Simulation summary

According to HSE06//r2SCAN+rVV10, the removal of one surface atom as GeBr(g) on Ge(111), with one H on each top Ge atom, after replacing 7.2 H per nm² by Br (1.25 nm² cell) (remark: not checked against measurements; an upper bound) has a removal energy (at the easiest site found, with any ligands taken from the surface) of 4.44 eV. According to HSE06 (partly with r2SCAN force constants) + T-matrix and Boltzmann transport, Ta on Ga's site in zinc-blende GaAs (F-43m) (charge +2, no free-carrier scattering, 1e20 defects/cm³) (remark: the same calculation in r2SCAN missed its lab check on dopants that give free carriers; the defect's scattering is probably a little low; from a small supercell, whose images affect the defect strongly) has a lattice thermal conductivity at 200 K of 27.8 W/(m K), a lattice thermal conductivity at 400 K of 17.0 W/(m K) and a lattice thermal conductivity at 600 K of 12.5 W/(m K).